Simulation summary

Crystal, Space group, Method, Result
Sc6Mo7, R-3m, DFT (r2SCAN), shortest Mo–Mo distance 2.65 Å; shortest Sc–Sc distance 2.88 Å; Sc–Mo nearest-neighbor distance 2.98 Å
YPt2Si, "Pnma, No. 62", DFT (r2SCAN), Pt–Si nearest-neighbor distance 2.47 Å; Y–Si nearest-neighbor distance 2.96 Å
Y4Ru2Pt, R-3m, DFT (r2SCAN), Y–Ru nearest-neighbor distance 2.91 Å; Y–Pt nearest-neighbor distance 2.97 Å
Li2ReF6, "P42/mnm, No. 136", DFT (r2SCAN), Re–F nearest-neighbor distance 1.96 Å; Li–F nearest-neighbor distance 1.99 Å
LaIr6Ge6, "P6/mmm, No. 191", DFT (r2SCAN), shortest Ge–Ge distance 2.43 Å; Ir–Ge nearest-neighbor distance 2.53 Å; La–Ge nearest-neighbor distance 2.76 Å
RbAu2In2, C2/m, DFT (r2SCAN), Au–In nearest-neighbor distance 2.80 Å; Rb–Au nearest-neighbor distance 3.35 Å
Cs2CdPdCl6, "I4/mmm, No. 139", r2SCAN+rVV10, Pd–Cl nearest-neighbor distance 2.33 Å; Cd–Cl nearest-neighbor distance 2.42 Å; Cs–Cl nearest-neighbor distance 3.60 Å
Rb2CuBr3Cl, "Immm, No. 71", r2SCAN+U+rVV10, Cu–Cl nearest-neighbor distance 2.50 Å; Cu–Br nearest-neighbor distance 2.53 Å; Rb–Br nearest-neighbor distance 3.37 Å
dimagnesium titanate, "Pbam, No. 55", DFT (r2SCAN), Ti–O nearest-neighbor distance 1.96 Å; Mg–O nearest-neighbor distance 2.02 Å
Zr5TaZn4, "P4/mmm, No. 123", DFT (r2SCAN), Zr–Zn nearest-neighbor distance 2.88 Å; Zr–Ta nearest-neighbor distance 2.98 Å
BaAu4Ga, C2/m, DFT (r2SCAN), Au–Ga nearest-neighbor distance 2.51 Å; Ba–Au nearest-neighbor distance 3.29 Å
Ho6FeBi2, P-62m, r2SCAN+rVV10, Ho–Fe nearest-neighbor distance 2.83 Å; Ho–Bi nearest-neighbor distance 3.23 Å